Simulation summary

r2SCAN+rVV10 run on Janus WSSe homobilayer with atomic sequence S-W-Se-Se-W-S and stacking sequence AbA BcB from bottom to top, ε_biaxial = -4%, registry given bottom first, anions in caps (remark: not checked against measurements) finished: electron transfer from the lower layer to the upper = 0.58 ×10¹² cm⁻²